DFT results

tetragonal PdVTa (P4mm), 1 + 1 superlattice | TASK (remark: doubtful) | RI at 589 nm 3.458
cubic RuK2I6 (Fm-3m) | WC | net spin moment 0.21 μB per atom
HfTiInGa (P4mm) | r²SCAN | average DOS within approximately ±0.4 eV of the Fermi level 0.655 states/eV per atom
tetragonal Ta2Ti2GeSi (P4mm) | r2SCAN+rVV10 | average DOS within approximately ±0.4 eV of the Fermi level 0.576 states/eV per atom